Relaxed structures from a DFT study of NaCl (Fm-3m); in shear on (001) along [110]

They can include metastable forms, forms that only their symmetry keeps from distorting, and reference structures, such as a clean host or a free molecule. Many lattices were held, and may come from another functional.

The crystal (NaCl), relaxed in r2SCAN with its shear strain held at 1.4% and its other strains free:
{"group": "C2/m", "cell": {"a": 6.81, "b": 3.958, "c": 3.958, "beta": 124.73}, "sites": [["Cl", "2d", 0, 0.5, 0.5], ["Na", "2a", 0, 0, 0]]}

The crystal (NaCl), relaxed in r2SCAN with its shear strain held at 3.5% and its other strains free:
{"group": "C2/m", "cell": {"a": 6.744, "b": 3.959, "c": 3.957, "beta": 123.89}, "sites": [["Cl", "2d", 0, 0.5, 0.5], ["Na", "2a", 0, 0, 0]]}

The crystal (NaCl), relaxed in r2SCAN with its shear strain held at 7% and its other strains free:
{"group": "C2/m", "cell": {"a": 6.63, "b": 3.972, "c": 3.941, "beta": 122.36}, "sites": [["Cl", "2d", 0, 0.5, 0.5], ["Na", "2a", 0, 0, 0]]}

The crystal (NaCl), relaxed in r2SCAN with its shear strain held at 10.5% and its other strains free:
{"group": "C2/m", "cell": {"a": 6.522, "b": 3.984, "c": 3.923, "beta": 120.75}, "sites": [["Cl", "2d", 0, 0.5, 0.5], ["Na", "2a", 0, 0, 0]]}

The crystal (NaCl), relaxed in r2SCAN with its shear strain held at 14% and its other strains free:
{"group": "C2/m", "cell": {"a": 6.419, "b": 4.004, "c": 3.899, "beta": 119.04}, "sites": [["Cl", "2d", 0, 0.5, 0.5], ["Na", "2a", 0, 0, 0]]}

The crystal (NaCl), relaxed in r2SCAN with its shear strain held at 17.5% and its other strains free:
{"group": "C2/m", "cell": {"a": 6.317, "b": 4.028, "c": 3.865, "beta": 117.18}, "sites": [["Cl", "2d", 0, 0.5, 0.5], ["Na", "2a", 0, 0, 0]]}

The crystal (NaCl), relaxed in r2SCAN with its shear strain held at 21% and its other strains free:
{"group": "C2/m", "cell": {"a": 6.224, "b": 4.057, "c": 3.828, "beta": 115.22}, "sites": [["Cl", "2d", 0, 0.5, 0.5], ["Na", "2a", 0, 0, 0]]}

The crystal (NaCl), relaxed in r2SCAN with its shear strain held at 24.5% and its other strains free:
{"group": "C2/m", "cell": {"a": 6.143, "b": 4.085, "c": 3.789, "beta": 113.18}, "sites": [["Cl", "2d", 0, 0.5, 0.5], ["Na", "2a", 0, 0, 0]]}

The crystal (NaCl), relaxed in r2SCAN with its shear strain held at 28% and its other strains free:
{"group": "C2/m", "cell": {"a": 6.071, "b": 4.114, "c": 3.75, "beta": 111.07}, "sites": [["Cl", "2d", 0, 0.5, 0.5], ["Na", "2a", 0, 0, 0]]}

The crystal (NaCl), relaxed in r2SCAN with its shear strain held at 35% and its other strains free:
{"group": "C2/m", "cell": {"a": 5.959, "b": 4.167, "c": 3.68, "beta": 106.79}, "sites": [["Cl", "2d", 0, 0.5, 0.5], ["Na", "2a", 0, 0, 0]]}

The crystal (NaCl), relaxed in r2SCAN with its shear strain held at 31.5% and its other strains free:
{"group": "C2/m", "cell": {"a": 6.009, "b": 4.14, "c": 3.714, "beta": 108.94}, "sites": [["Cl", "2d", 0, 0.5, 0.5], ["Na", "2a", 0, 0, 0]]}

The crystal (NaCl), relaxed in PBEsol with its shear strain held at 1.4% and its other strains free:
{"group": "C2/m", "cell": {"a": 6.826, "b": 3.967, "c": 3.967, "beta": 124.73}, "sites": [["Cl", "2d", 0, 0.5, 0.5], ["Na", "2a", 0, 0, 0]]}

The crystal (NaCl), relaxed in PBEsol with its shear strain held at 3.5% and its other strains free:
{"group": "C2/m", "cell": {"a": 6.758, "b": 3.969, "c": 3.965, "beta": 123.89}, "sites": [["Cl", "2d", 0, 0.5, 0.5], ["Na", "2a", 0, 0, 0]]}

The crystal (NaCl), relaxed in PBEsol with its shear strain held at 7% and its other strains free:
{"group": "C2/m", "cell": {"a": 6.644, "b": 3.981, "c": 3.949, "beta": 122.36}, "sites": [["Cl", "2d", 0, 0.5, 0.5], ["Na", "2a", 0, 0, 0]]}

The crystal (NaCl), relaxed in PBEsol with its shear strain held at 10.5% and its other strains free:
{"group": "C2/m", "cell": {"a": 6.535, "b": 3.995, "c": 3.929, "beta": 120.74}, "sites": [["Cl", "2d", 0, 0.5, 0.5], ["Na", "2a", 0, 0, 0]]}

The crystal (NaCl), relaxed in PBEsol with its shear strain held at 14% and its other strains free:
{"group": "C2/m", "cell": {"a": 6.426, "b": 4.016, "c": 3.901, "beta": 119.0}, "sites": [["Cl", "2d", 0, 0.5, 0.5], ["Na", "2a", 0, 0, 0]]}

The crystal (NaCl), relaxed in PBEsol with its shear strain held at 17.5% and its other strains free:
{"group": "C2/m", "cell": {"a": 6.323, "b": 4.043, "c": 3.866, "beta": 117.14}, "sites": [["Cl", "2d", 0, 0.5, 0.5], ["Na", "2a", 0, 0, 0]]}

The crystal (NaCl), relaxed in PBEsol with its shear strain held at 21% and its other strains free:
{"group": "C2/m", "cell": {"a": 6.226, "b": 4.071, "c": 3.827, "beta": 115.18}, "sites": [["Cl", "2d", 0, 0.5, 0.5], ["Na", "2a", 0, 0, 0]]}

The crystal (NaCl), relaxed in PBEsol with its shear strain held at 24.5% and its other strains free:
{"group": "C2/m", "cell": {"a": 6.137, "b": 4.102, "c": 3.787, "beta": 113.15}, "sites": [["Cl", "2d", 0, 0.5, 0.5], ["Na", "2a", 0, 0, 0]]}

The crystal (NaCl), relaxed in PBEsol with its shear strain held at 28% and its other strains free:
{"group": "C2/m", "cell": {"a": 6.056, "b": 4.133, "c": 3.748, "beta": 111.07}, "sites": [["Cl", "2d", 0, 0.5, 0.5], ["Na", "2a", 0, 0, 0]]}

The crystal (NaCl), relaxed in PBEsol with its shear strain held at 35% and its other strains free:
{"group": "C2/m", "cell": {"a": 5.918, "b": 4.195, "c": 3.669, "beta": 106.74}, "sites": [["Cl", "2d", 0, 0.5, 0.5], ["Na", "2a", 0, 0, 0]]}

The crystal (NaCl), relaxed in PBEsol with its shear strain held at 31.5% and its other strains free:
{"group": "C2/m", "cell": {"a": 5.984, "b": 4.163, "c": 3.708, "beta": 108.92}, "sites": [["Cl", "2d", 0, 0.5, 0.5], ["Na", "2a", 0, 0, 0]]}

The crystal (NaCl), relaxed in RPBE with the lattice free:
{"group": "Fm-3m", "cell": {"a": 5.849}, "sites": [["Cl", "4b", 0, 0, 0.5], ["Na", "4a", 0, 0, 0]]}

The crystal (NaCl), relaxed in RPBE with its shear strain held at 1.4% and its other strains free:
{"group": "C2/m", "cell": {"a": 7.117, "b": 4.136, "c": 4.136, "beta": 124.73}, "sites": [["Cl", "2d", 0, 0.5, 0.5], ["Na", "2a", 0, 0, 0]]}

The crystal (NaCl), relaxed in RPBE with its shear strain held at 3.5% and its other strains free:
{"group": "C2/m", "cell": {"a": 7.046, "b": 4.138, "c": 4.134, "beta": 123.89}, "sites": [["Cl", "2d", 0, 0.5, 0.5], ["Na", "2a", 0, 0, 0]]}

The crystal (NaCl), relaxed in RPBE with its shear strain held at 7% and its other strains free:
{"group": "C2/m", "cell": {"a": 6.93, "b": 4.148, "c": 4.116, "beta": 122.34}, "sites": [["Cl", "2d", 0, 0.5, 0.5], ["Na", "2a", 0, 0, 0]]}

The crystal (NaCl), relaxed in RPBE with its shear strain held at 10.5% and its other strains free:
{"group": "C2/m", "cell": {"a": 6.826, "b": 4.157, "c": 4.093, "beta": 120.64}, "sites": [["Cl", "2d", 0, 0.5, 0.5], ["Na", "2a", 0, 0, 0]]}

The crystal (NaCl), relaxed in RPBE with its shear strain held at 14% and its other strains free:
{"group": "C2/m", "cell": {"a": 6.731, "b": 4.168, "c": 4.06, "beta": 118.79}, "sites": [["Cl", "2d", 0, 0.5, 0.5], ["Na", "2a", 0, 0, 0]]}

The crystal (NaCl), relaxed in RPBE with its shear strain held at 17.5% and its other strains free:
{"group": "C2/m", "cell": {"a": 6.646, "b": 4.182, "c": 4.023, "beta": 116.83}, "sites": [["Cl", "2d", 0, 0.5, 0.5], ["Na", "2a", 0, 0, 0]]}

The crystal (NaCl), relaxed in RPBE with its shear strain held at 21% and its other strains free:
{"group": "C2/m", "cell": {"a": 6.578, "b": 4.196, "c": 3.985, "beta": 114.78}, "sites": [["Cl", "2d", 0, 0.5, 0.5], ["Na", "2a", 0, 0, 0]]}

The crystal (NaCl), relaxed in RPBE with its shear strain held at 24.5% and its other strains free:
{"group": "C2/m", "cell": {"a": 6.538, "b": 4.204, "c": 3.945, "beta": 112.59}, "sites": [["Cl", "2d", 0, 0.5, 0.5], ["Na", "2a", 0, 0, 0]]}

The crystal (NaCl), relaxed in RPBE with its shear strain held at 31.5% and its other strains free:
{"group": "C2/m", "cell": {"a": 6.598, "b": 4.189, "c": 3.877, "beta": 107.96}, "sites": [["Cl", "2d", 0, 0.5, 0.5], ["Na", "2a", 0, 0, 0]]}

The crystal (NaCl), relaxed in RPBE with its shear strain held at 29.75% and its other strains free:
{"group": "C2/m", "cell": {"a": 6.565, "b": 4.197, "c": 3.892, "beta": 109.13}, "sites": [["Cl", "2d", 0, 0.5, 0.5], ["Na", "2a", 0, 0, 0]]}

The crystal (NaCl), relaxed in RPBE with its shear strain held at 28% and its other strains free:
{"group": "C2/m", "cell": {"a": 6.548, "b": 4.201, "c": 3.908, "beta": 110.29}, "sites": [["Cl", "2d", 0, 0.5, 0.5], ["Na", "2a", 0, 0, 0]]}
